First-principles data

compound  space group  case  functional  result
niobium molybdenum nitride (Nb$_{7}$MoN$_{8}$)  Pmm2  -1.6% biaxial strain in the (010) plane  PBE  lattice constant a 2.924 Å; lattice constant b 11.24 Å; lattice constant c 5.062 Å; density 8.569 g/cm³; mean distance to the nearest neighbour 2.185 Å; shortest distance from N to its first shell of neighbours 2.165 Å
VCuI$_{2}$F  P2/m  on the lattice of VCuBr2F  r2SCAN  largest spin moment on one atom 2.591 μB
GaAl4As4Sb  R3m  -  PBEsol  computed smallest direct gap 0.632 eV
Y$_{4}$CdAs$_{4}$S  R3m  +1% uniaxial strain along [0001]  PBE  computed smallest direct gap 1.453 eV
magnesium titanium oxide (Mg$_{2}$TiO$_{4}$)  P$\bar{3}$m1  -  PBE0  computed band gap 6.82 eV
HfTi$_{6}$C$_{2}$N$_{5}$  R3m  -3.6% biaxial strain in the (0001) plane  PBEsol  strain normal to the (0001) plane 2.505 %
Y3InGa3AlN8  Pm  +2% uniaxial strain along [001]  HSE06@PBE  computed band gap 2.18 eV
CdGeNSb  P3m1  -  HSEsol  computed band gap 0.00 eV